Simulation summary

r2SCAN+SOC gives a neutral Ca-on-Pd antisite (5-fold site) in Ca2Pd3AgSb4 (P-4m2) (30-atom cell) a density of states within about 0.4 eV of the Fermi level of 0.392 states/eV per atom. hybrid DFT (HSE06) predicts that Ta-site W (next to 2 Nb, 8 Ta and 4 V) in Nb1 Ta3 V1 (C2/m) (16.7% W doping) has a density of states within about 0.4 eV of the Fermi level of 0.973 states/eV per atom. DFT-PBEsol gives the (110) surface of Y4AgAl3 (P4/mmm) (5.0 Å film) a work function of 3.13 eV. DFT (r2SCAN) gives Zr6CN4O (C2) a bulk modulus of 239 GPa. DFT (LDA) predicts that As-site Fe in As1 Cu3 S4 (P4̄3m) (1 of 4 replaced) (remark: doubtful: the run may have ended in a false, metastable or unconverged electronic or spin state) has a density of states within about 0.4 eV of the Fermi level of 0.494 states/eV per atom, a net spin moment of the cell of 0.000 μB and a largest spin moment on one atom of 0.000 μB. DFT-PBEsol predicts that the (101) surface plane of scheelite-type hafnium germanate (thickness t = 13.2 Å) has a surface energy of 1.68 J/m2. HSE06+D3(BJ) predicts that HfPt4S2Se8 (Cm) has a theoretical smallest direct gap of 0.652 eV. RS-DDH predicts that Sb substituting for Ti in Li2Ag2TiS4 (I-42m) (1 in 4) (remark: doubtful) has a theoretical widest gap near the Fermi level of 1.283 eV.